Simulation summary

| Compound | Case | Method | Remark | Result |
|---|---|---|---|---|
| monoclinic hafnium(IV) oxide | Ti_i center, net spin 0 μB at charge 0 and 1 μB at charge -1 | DFT-r2SCAN | the spin is unsure; a lower electronic state was found; from an extrapolated curve; such values missed their lab check | reorganization energy in charge state -1, from the optimized geometry of charge state 0 1.00 eV; electron–phonon coupling strength (Huang–Rhys factor) in charge state -1, from the geometry of charge state 0 38 |
| β-trisilicon tetranitride | Cd_Si center, net spin 1 μB at charge +1 and 2 μB at charge 0 | DD-r2SCAN | the spin is unsure; a lower electronic state was found; from an extrapolated curve; such values missed their lab check | reorganization energy in charge state +1, from the optimized geometry of charge state 0 1.45 eV |